{"formula": "HfMo₃N₄", "sg": "C2/m", "case": "+3.6% strain along [100], no Poisson relaxation", "xc": "DFT (PBE)", "mean NN distance [angstrom]": 2.214, "shortest Mo–neighbor distance in the first coordination shell [angstrom]": 2.191, "longest Mo–X distance (X = first-shell neighbor) [angstrom]": 2.289}